Calculated properties

1. amorphous Si$_3$N$_4$ film surface with NH$_2$ and NH site densities of 4.3 and 4.3 nm⁻², respectively, reaction N-H* + Hf(MeCp)2Me(OMe) → N-Hf(MeCp)2Me* + MeOH (Hf(MeCp)2Me(OMe) = methoxo(methyl)bis(methylcyclopentadienyl)hafnium) at a full inhibitor layer of butanal (bound by butanal → C4H8O*; 0.9 per nm²), at a gas pressure of 10 Pa, in a 1.16 nm² simulation cell: transition-state theory on HSE06-D3(BJ)//r2SCAN+rVV10 (remark: not checked against measurements; its edge-sharing tetrahedra may be unusually reactive; one patch of a glass that a learned potential made; the slab has a lower form; with estimated vibrations) log k (base 10, k in s⁻¹) for the surface reaction from the adsorbed state at 250 °C 0.1
2. amorphous indium gallium zinc oxide with an atomic ratio of In:Ga:Zn = 2:1:2, O atom (bonded to 2 In and 2 Zn; to 2 In and 1 Zn without the defect; 3.02 Å from the defect) at interstitial H (charge +1; as a hydroxyl; nearest metals Zn at 2.5 Å, Zn at 2.5 Å, Zn at 2.5 Å, In at 2.6 Å and In at 2.7 Å): DFT (r2SCAN) (remark: not checked against measurements; a learned potential made the glass; the structure isn't a minimum in HSE06; without the cell's charged background, about 0.2 eV higher per unit of positive charge; with the core hole its sign may differ) O 1s XPS binding energy shift (initial-state approximation) referenced to the mean of all O sites in the defect-free film 0.03 eV, O 1s binding energy shift without final-state effects, relative to the same atom in the absence of the defect 0.58 eV
3. bcc-W(110)/fcc-Cu(111) interface at an interfacial Cl coverage of 7 atoms nm⁻², bottom layer named first, 14:18 surface-cell coincidence, residual strain ≤ 1.3%, close-packed rows at 6° to those of the preceding crystal: LAK + Landauer transport (remark: the same calculation in r2SCAN missed its lab check on sharp joins of pure metals; an idealized interface) ASR (area-specific resistance) 3.39 fΩ m², average electron reflection coefficient, incident from the bottom W 68.7 %, electron reflection coefficient R (mean), top Cu side incidence 80.3 %, area-normalised Landauer conductance, G/A 0.2195 ×10¹⁵ S/m²
4. NbCoSi (Pnma, orthorhombic), r2SCAN-relaxed structure, b < a < c: LAK + Boltzmann transport with a constant relaxation time (remark: the same calculation in r2SCAN missed its lab check on Hall coefficients for a constant mean free path; the mean Hall coefficient's sign depends on the scattering that is assumed) normal Hall coefficient at 295 K (low field along a, negative for n-type conduction) -17.2 ×10⁻¹⁰ m³/C, ordinary Hall coefficient for B ∥ b and ω$_{cτ}$ ≪ 1 at 295 K (R$_H$ < 0 for electrons) 1.35 ×10⁻¹⁰ m³/C, low-field ordinary Hall coeff. (295 K, B ∥ c, n-type negative) 1.42 ×10⁻¹⁰ m³/C, low-field ordinary Hall constant at 295 K, averaged over field directions (positive if hole-like) -4.82 ×10⁻¹⁰ m³/C
5. rhodium silicide (111) (Pnma, orthorhombic), outer planes as cut: Rh/Si/Rh/Si at depths of 0.0/0.8/1.0/1.1 Å, axes: 5.6 × 3.1 × 6.4 Å: rev-vdW-DF2 (remark: not checked against measurements) workfunction 4.78 eV
6. amorphous InGaZnO4 of low density (4.75 g/cm³), Zn atom (neighbours O at 1.89, 1.95, 2.00 and 2.01 Å; nearest metal Zn at 2.97 Å; 3.65 Å from the defect) at an O vacancy (charge +2; the missing O was bonded to 1 In, 1 Ga and 1 Zn; nearest metals Zn at 1.7 Å, In at 2.3 Å, Ga at 2.3 Å, Ga at 3.3 Å and Zn at 3.5 Å): LAK on r2SCAN geometries (remark: such values missed their lab check; a learned potential made the glass) ⁶⁷Zn quadrupole coupling C_Q (eQV_zz/h) -15.0 MHz, η (EFG) 0.65
7. gas-phase formation of Ti(SiHCl$_2$)Br$_3$ and HBr from TiBr$_4$ and SiH$_2$Cl$_2$ by silylation: r2SCAN-D4//ωB97X-D3(BJ) (remark: not checked against measurements) enthalpy of activation at 298 K (singlet pathway, from separated reactants) 187.4 kJ mol⁻¹
8. decomposition of surface-bound Rh(cyclo-C(CHCH$_3$)CHCHCHCH) to adsorbed Rh and adsorbed cyclo-C(CHCH$_3$)CHCHCHCH on rhodium (211): RPBE//rev-vdW-DF2 (remark: this method puts whole depositions too far uphill) Δ$_r$E for separately adsorbed species 0.23 eV
9. gaseous IrH(CO)2⁺, doublet, cation of: dicarbonylhydridoiridium: ωB97X-D3(BJ) energy of zero-point vibrations 0.662 eV, harmonic frequency of the softest vibrational mode 83 1/cm, harmonic wavenumber of the highest-frequency mode 2464 1/cm
10. clean Si(001)-2×1, band of the antisymmetric C-H stretch of CH3 bonded to Si (2 modes per cell) at the reacting site after the step SiH3CH3(g) → SiH2CH3* + H* (at neighbouring atoms of two dimers in one row (bare Ge and bare Ge)), 2.4 nm² cell: r2SCAN+rVV10 (remark: the product may have lower forms) mean bond length ⟨r⟩ of the stretching bonds 1.094 Å, longitudinal Cartesian force constant between the bonded atoms 30.1 eV/Å²
11. neutral aqueous hydrolysis of SiH(SiH$_3$)$_2$-H (a molecular model of silicon) at the Si–H bond, in neat water with 3 additional explicit waters, associative route: LC-ωPBE-D3(BJ)/SMD//B3LYP-D4 (remark: this method missed its lab check; in ωB97M-V/SMD it lies below a neighboring minimum, so is no barrier from that side) Gibbs activation energy ΔG‡ of TS1 measured from the separate reactants (2 H transfers with formation of the Si-O bond, 25 °C) 122.2 kJ mol⁻¹
12. GaAs(100)-(2×2), ending in As dimers with one H each, etch step *AsH + HBr(g) → Br (on 2 Ga) + *AsH-H (HBr splitting its H-Br bond), 1.28 nm² cell: r2SCAN+rVV10 interatomic As-H distance in the activated complex (bond made by the reaction) 1.70 Å, r(Br-H) at the TS, bond broken 1.83 Å, lower bound on the imaginary frequency of the transition state 223 1/cm
13. dissociative electron ionisation of an isolated Fe(CO)$_3$(OH$_2$) molecule into Fe(CO)$_2$(OH$_2$)⁺, neutral CO and 2 outgoing electrons: B2GP-PLYP-D3(BJ)//ωB97X-D3(BJ) (remark: not checked against measurements; spin-contaminated) thermodynamic threshold (T = 0 K) 7.29 eV
14. gas-phase ion-pair formation e⁻ + IrCp(OH2) → Ir(OH2)⁺ + Cp⁻ + e⁻: PBE0-D3(BJ)//ωB97X-D3(BJ) (remark: not checked against measurements; includes a large, rough spin-orbit shift; a ground state's spin is unsure) thermodynamic threshold (T = 0 K) 9.03 eV
15. slab model of the orthorhombic Pca21 ZrO$_2$ (010) surface (free-standing, 6 cation layers), P ∥ c, 2 NH$_3$(ads) per face, 27 Å² cell: HSE06 on r2SCAN+rVV10 geometries (remark: this method missed its lab check; sensitive to the arrangement of H; the k-mesh can miss a band edge) ionisation potential from the bulk valence band maximum averaged over the two faces 6.04 eV
16. ligand substitution [Mn(H$_2$O)$_6$]²⁺ + C$_3$H$_3$N$_2$⁻ ⇄ [Mn(C$_3$H$_4$N$_2$)(OH)(H$_2$O)$_4$]⁺ + H$_2$O in aqueous medium, ligand, in any protonation state: imidazole: ωB97M-V/SMD//B3LYP-D4 with 12 explicit outer waters (remark: this method missed its lab check; the method's mean absolute error on like measurements is 1.8 log units) lg K for complex formation at 25 °C 9.9, Δ$_r$G⦵(25 °C) -56.3 kJ mol⁻¹